Calculated properties

When trigonal ordered In0.25Al0.75N (space group P3m1) (at a pressure of 8 GPa) is calculated with PBE, the m_e* is 0.29 mₑ.

When Ge2Si (space group P3m1) (-1% uniaxial strain along [11-20]) is calculated with r2SCAN, the atomic volume is 21.6 Å3/atom.